Simulation summary

compound	symmetry	case	functional	workfunction [eV]
V2CAs2	R-3m	sheet, 1 layer	mBEEF	5.3
(110)-oriented CaRu2Ga3 surface	Cmcm	12.1 Å thick film	r2SCAN	3.8
ZrMoGe	Pnma	(010) surface, 3.5 Å film	r2SCAN	3.8
Ni4Zn3Ge	I4/mmm	(100) surface, 9.6 Å film	LDA	4.5